Calculated properties

| Formula | System | Theory | Remark | Result |
|---|---|---|---|---|
| H loss from adsorbed Rh(CH₂CHCH₂)(CO)₂ to give Rh(CH₂CHCH)(CO)₂* and H* on the Al/Rh termination of RhAl(110) after preadsorption of 4.0 C₂H₅/nm² | 1.01 nm² cell | optB88-vdW//rev-vdW-DF2 | the same calculation in rev-vdW-DF2 missed its lab check on clean surfaces' barriers; the barrier may be too high, as the path starts above the reactants' lowest state; the layer rearranges into a higher form than its reference, and a lower one may exist | TS energy vs. gas-phase reactant -0.66 eV; transition-state destabilization relative to the clean surface, both energies referenced to the gas (positive = less stable) 1.04 eV |
| the reaction Al(CH3)F2* → Al(CH3)F* + F* on Pt(111) | - | RPBE//rev-vdW-DF2 | the top lies below the separated reactants or products | TS energy vs. gas-phase reactant 0.62 eV |
| the reaction AlH3(N(CH3)3)* → AlH2(N(CH3)3)* + H* on Mo(110) precovered with 2.9 (CH3)3CN per nm² | 1.75 nm² cell | rev-vdW-DF2 | this method missed its lab check on clean surfaces' barriers | TS energy vs. gas-phase reactant -2.47 eV |
| reaction Cu(P(CH3)3)(acac)* → Cu(P(CH3)3)* + acac* on Al-terminated θ-CuAl2(001) precovered with 15.9 Al per nm² | 1.83 nm² cell, acac: acetylacetonate | optB88-vdW//rev-vdW-DF2 | the same calculation in rev-vdW-DF2 missed its lab check on clean surfaces' barriers; the saddle has no imaginary mode on a rigid slab | TS energy vs. gas-phase reactant -2.95 eV |
| SiBr₃CH₃* → SiBr₃* + CH₃* on TiSi(210) (Si-term., b < c < a) | - | RPBE//rev-vdW-DF2 | only an estimate, as no saddle converged | TS energy vs. gas-phase reactant 1.43 eV |
| the reaction Rh(Me-amd)(CO)2* → Rh(CH3NC(CH3)NCH2)(CO)2* + H* on Rh(111) precovered with 10.2 Si per nm² | 1.57 nm² cell, Me-amd: N,N'-dimethylacetamidinate | rev-vdW-DF2 | this method missed its lab check on clean surfaces' barriers | TS energy vs. gas-phase reactant -2.05 eV |
| the reaction Ru(tmm)(CO)3* → Ru(tmm)(CO)2* + CO* on Ru(10-15) precovered with 8.9 O per nm² | 1.69 nm² cell, tmm: trimethylenemethane | RPBE//rev-vdW-DF2 | the layer has a lower arrangement that the search missed; the barrier may be far too high, as the path may not begin at the reactant's lowest pose; the layer rearranges into a higher form than its reference, and a lower one may exist; the search may have missed a lower arrangement of the layer | TS energy vs. gas-phase reactant 0.41 eV |
| the reaction H2* → 2 H* on Al-terminated γ-TiAl(110) precovered with 7.3 I per nm² | 1.37 nm² cell | rev-vdW-DF2 | this method missed its lab check on clean surfaces' barriers; the surface itself rearranges; counts from the reactant's rearranged layer; the search may have missed a lower arrangement of the layer; may include a further rebuilding of the surface; the saddle is mainly another motion than the bond's breaking | TS energy vs. gas-phase reactant 0.77 eV |